crystal; symmetry; case; theory; remark; result
quartz (silica); P3_221; defect pair of C on the O site and As on the Si site, net spin 1 μB at charge 0 and 0 μB at charge -1; HISS + one-dimensional multiphonon theory with HSE06 coupling; "it has rearranged away from the named sites; depends on where the coupling is taken; such values missed their lab check badly, and real capture can be far faster"; direct multiphonon capture cross-section at 300 K (electron capture at charge 0) 4.9e-20 cm²
alpha-alumina; R-3c; In on the Al site, net spin 1 μB at charge -1 and 0 μB at charge -2; r2SCAN + one-dimensional multiphonon theory with HSE06 coupling; "one charge is never the lowest (negative U); such values missed their lab check badly, and real capture can be far faster"; direct multiphonon capture cross-section at 300 K (electron capture at charge -1) 5.6e-17 cm²
GaAs (gallium arsenide); -; defect pair of a Ga vacancy defect and an As-on-Ga antisite, net spin 1 μB at charge 0 and 0 μB at charge -1; DD-r2SCAN + one-dimensional multiphonon theory with HSE06 coupling; "from an extrapolated curve; other routes probably dominate; such values missed their lab check badly, and real capture can be far faster"; direct multiphonon capture cross-section at 300 K (electron capture at charge 0) 7.9e-23 cm²
CaF2 (calcium fluoride); Fm-3m; La on the Ca site, net spin 1 μB at charge 0 and 0 μB at charge -1, in a metastable form at charge 0; HSE06 + one-dimensional multiphonon theory; "near or past the s-wave limit, so it only shows fast capture; such values missed their lab check badly, and real capture can be far faster"; "direct multiphonon capture cross-section at 300 K (electron capture at charge 0) 5.7e-14 cm²; direct multiphonon capture cross-section at 150 K (electron capture at charge 0) 8.3e-14 cm²; direct multiphonon capture cross-section at 450 K (electron capture at charge 0) 4.5e-14 cm²; direct multiphonon capture coefficient at 300 K (electron capture at charge 0) 9e-07 cm³/s; activation energy of the capture cross-section near 300 K (electron capture at charge 0) -0.01 eV"
Si (silicon); -; defect pair of a N interstitial and a Ge substitutional, net spin 0 μB at charge +1 and 1 μB at charge 0; DD-r2SCAN + one-dimensional multiphonon theory with HSE06 coupling; "depends on where the coupling is taken; such values missed their lab check badly, and real capture can be far faster"; direct multiphonon capture cross-section at 300 K (hole capture at charge 0) 3.8e-18 cm²
β-gallium oxide; C2/m; P on the O site, on the O site with 3 Ga neighbours at a mean 1.91 Å, net spin 1 μB at charge 0 and 0 μB at charge -1; HSE06 + one-dimensional multiphonon theory; "one charge is never the lowest (negative U); the host also self-traps holes; from an extrapolated curve; other routes probably dominate; such values missed their lab check badly, and real capture can be far faster"; "direct multiphonon capture cross-section at 300 K (hole capture at charge -1) 1.6e-20 cm²; direct multiphonon capture cross-section at 150 K (hole capture at charge -1) 2e-21 cm²; direct multiphonon capture cross-section at 450 K (hole capture at charge -1) 1.6e-19 cm²; direct multiphonon capture coefficient at 300 K (hole capture at charge -1) 9.7e-14 cm³/s; activation energy of the capture cross-section near 300 K (hole capture at charge -1) 0.13 eV"
AlN (aluminum nitride); -; Na on the Al site, net spin 3 μB at charge +1 and 2 μB at charge 0; HISS + one-dimensional multiphonon theory with HSE06 coupling; "the spin is unsure; from an extrapolated curve; depends on where the coupling is taken; such values missed their lab check badly, and real capture can be far faster"; direct multiphonon capture cross-section at 300 K (hole capture at charge 0) 5.3e-16 cm²
wurtzite GaN; P63mc; B on Ga's site next to a vacancy of N, net spin 1 μB at charge +2 and 0 μB at charge +1, in a metastable form at charge +1; HISS + one-dimensional multiphonon theory with HSE06 coupling; "one charge is never the lowest (negative U); from an extrapolated curve; other routes probably dominate; such values missed their lab check badly, and real capture can be far faster"; direct multiphonon capture cross-section at 300 K (electron capture at charge +2) 3.4e-21 cm²
sinoite (disilicon dinitride oxide); -; Mn on the Si site, net spin 4 μB at charge -1 and 5 μB at charge -2; HSE06 + one-dimensional multiphonon theory; such values missed their lab check badly, and real capture can be far faster; "direct multiphonon capture cross-section at 300 K (electron capture at charge -1) 8.2e-24 cm²; direct multiphonon capture cross-section at 450 K (electron capture at charge -1) 1.1e-22 cm²; direct multiphonon capture coefficient at 300 K (electron capture at charge -1) 1.4e-16 cm³/s; activation energy of the capture cross-section near 300 K (electron capture at charge -1) 0.15 eV"
c-indium oxide; -; Tc on the In site, on the In site with 6 O neighbours at a mean 2.18 Å, net spin 2 μB at charge +2 and 3 μB at charge +1, in a metastable form at charge +2; r2SCAN + one-dimensional multiphonon theory with HSE06 coupling; "other routes probably dominate; depends on where the coupling is taken; such values missed their lab check badly, and real capture can be far faster"; direct multiphonon capture cross-section at 300 K (electron capture at charge +2) 2e-16 cm²
InGaZnO4; P2/m; Sn on Ga's site next to a vacancy of Zn, with its cations ordered, net spin 1 μB at charge +2 and 0 μB at charge +1; HSE06 + one-dimensional multiphonon theory; "one charge is never the lowest (negative U); the carrier changes its orbital on the way; other routes probably dominate; such values missed their lab check badly, and real capture can be far faster"; "direct multiphonon capture cross-section at 300 K (electron capture at charge +2) 5.4e-15 cm²; direct multiphonon capture cross-section at 150 K (electron capture at charge +2) 7.5e-15 cm²; direct multiphonon capture cross-section at 450 K (electron capture at charge +2) 4.3e-15 cm²; direct multiphonon capture coefficient at 300 K (electron capture at charge +2) 1.3e-07 cm³/s; activation energy of the capture cross-section near 300 K (electron capture at charge +2) -0.01 eV"
4H-silicon carbide; -; defect pair of a F interstitial and a Si-on-C antisite, on the quasi-cubic site of C, net spin 1 μB at charge +2 and 0 μB at charge +1, in a metastable form at charge +1; HSE06 + one-dimensional multiphonon theory; "one charge is never the lowest (negative U); the carrier changes its orbital on the way; from an extrapolated curve; other routes probably dominate; such values missed their lab check badly, and real capture can be far faster"; "direct multiphonon capture cross-section at 300 K (electron capture at charge +2) 6e-23 cm²; direct multiphonon capture cross-section at 150 K (electron capture at charge +2) 1.9e-24 cm²; direct multiphonon capture cross-section at 450 K (electron capture at charge +2) 2.3e-21 cm²; direct multiphonon capture coefficient at 300 K (electron capture at charge +2) 1.2e-15 cm³/s; activation energy of the capture cross-section near 300 K (electron capture at charge +2) 0.20 eV"